Computed values

[PBEsol] α-cristobalite SiO2(101) with 4.9 single silanols per nm², band of the O-H stretch of hydrogen-bonded OH bonded to Si (the lower in wavenumber of 2 such; one mode per cell) at the reacting site after the step O-H* + SiMe3(NC4H8) → O-SiMe2(NC4H8)* + CH4, 1.6 nm² cell (remark: the product may have lower forms): average length of the stretching bonds = 1.091 Å